First-principles data

| Compound | Symmetry | System | Theory | Computed lowest direct band-gap energy E_dir [eV] | lab value |
|---|---|---|---|---|---|
| ZrSnO4 | P21/c | - | WC | 2.436 | - |
| RbNaMg2As2 | P4mm | on the lattice of KNaMg2As2 | HSE06 | 1.742 | - |
| Sc3InGa2N6 | P3m1 | - | evGW0@PBEsol | 2.158 | - |
| ordered Hg0.8Cd0.2S | R3m | - | HISS | 1.019 | - |
| GaGeTe | C2/m | +2.25% uniaxial strain along [100] | r2SCAN+rVV10+SOC | 0.193 | - |
| K2SnSe3 | P-1 | -1% biaxial strain in the (001) plane | HSE06 | 2.649 | - |
| SnPb3STeSe2 | Pmm2 | +2% uniaxial strain along [100], other dimensions held | WC | 0.366 | - |
| HfAuGa | F-43m | +1% biaxial strain in the (001) plane | HSE06 | 1.239 | - |
| Cd3HgTe4 | R3m | +2.25% uniaxial strain along [1-100] | GW (G0W0 from HSE06) | 0.975 | Cd0.75Hg0.25Te (alloy, F-43m): optical gap = 1.03 eV (film, electrodeposited, annealed at 300 C, optical absorption) |
| BaSrCa2Ge2 | Pmn21 | - | r2SCAN | 0.593 | - |
| KAg2PTe4 | I-42m | - | HSEsol | 0.707 | - |
| KBiO2 | C2/c | +2% biaxial strain in the (010) plane | LDA | 1.692 | - |
| In2AlP2As | P3m1 | - | M06 | 2.081 | - |
| Li2Nb2Se3Te | P3m1 | - | LDA | 1.030 | - |
| Na2MgHgF6 | R3 | -0.5% uniaxial strain along [1-100] | HSEsol | 4.987 | - |
| SrMgAsCl | R3m | - | HSE06 | 2.314 | - |